Simulation summary

Nb6ZnIn (space group Cmmm); r²SCAN; N(EF): 0.64 per eV per atom
Ni5Al2Ge (space group I4/mmm); r²SCAN; N(EF): 0.49 per eV per atom
AlPtTi (space group P63/mmc, #194); r²SCAN; N(EF): 0.36 per eV per atom
IrRhBa2 (space group R3m, #160); r2SCAN+rVV10; N(EF): 0.79 per eV per atom
CuHf4Si4 (space group C2/m, #12); r²SCAN; N(EF): 0.32 per eV per atom
CrMn4Co10Ge5 (space group R-3m); r²SCAN; N(EF): 0.30 per eV per atom
Pt3Fe (space group C2/m, #12); r²SCAN; N(EF): 0.82 per eV per atom
Al2Ir2Mn2TaTi (space group P-4m2, #115); r²SCAN; N(EF): 0.054 per eV per atom
Y2SeS (space group R3m, #160); r²SCAN; N(EF): 0.12 per eV per atom
Mn2P (space group Pnma, #62); r²SCAN; N(EF): 0.25 per eV per atom
hexagonal Bi2Ge2Te5 (space group P-3m1, #164); r2SCAN+rVV10; N(EF): 0.060 per eV per atom
Bi2La3Te (space group Immm, #71); r2SCAN+rVV10; N(EF): 0.36 per eV per atom
MnNiAu (space group Cmcm); r²SCAN; N(EF): 0.38 per eV per atom
Co4CeB (space group P6/mmm, #191); r²SCAN; N(EF): 0.84 per eV per atom
CuPd7As2 (space group I4/mmm, #139); r²SCAN; N(EF): 0.39 per eV per atom
Ni5FeSb (space group P4/mmm, #123); r²SCAN; N(EF): 0.61 per eV per atom
TiZr3 (space group P63/mmc, #194); r²SCAN; N(EF): 0.82 per eV per atom
ZnPd7P2 (space group I4/mmm, #139); r²SCAN; N(EF): 0.36 per eV per atom
Ti4CON2 (space group P2/m); r²SCAN; N(EF): 0.37 per eV per atom
Al4Au3ZrLa2 (space group P-4m2, #115); r²SCAN; N(EF): 0.55 per eV per atom
CuFeMg4La2 (space group Amm2, #38); r²SCAN; N(EF): 0.57 per eV per atom
IrFeZrHf (space group F-43m, #216); r²SCAN; N(EF): 0.39 per eV per atom
Au2PdMg5 (space group Pbam, #55); r²SCAN; N(EF): 0.34 per eV per atom
Zn3CaSb3 (space group P63/m, #176); r2SCAN+rVV10; N(EF): 0.41 per eV per atom
Ga2IrMg6 (space group P-62m, #189); r²SCAN; N(EF): 0.26 per eV per atom
TaYGe (space group I4/mmm, #139); r²SCAN; N(EF): 0.54 per eV per atom
FePt4 (space group C2); r²SCAN; N(EF): 0.61 per eV per atom
KTi8O16 (space group P-1); r2SCAN+U; N(EF): 0.12 per eV per atom
AgCuPd2 (space group P4/mmm, #123); r²SCAN; N(EF): 0.45 per eV per atom
Ta3Cr (space group P4/mmm); r²SCAN; N(EF): 1.04 per eV per atom
Mn3Ti2Sb2 (space group R3m, #160); r²SCAN; N(EF): 0.56 per eV per atom
Bi2Pt3Se2 (space group I213, #199); r²SCAN; N(EF): 0.22 per eV per atom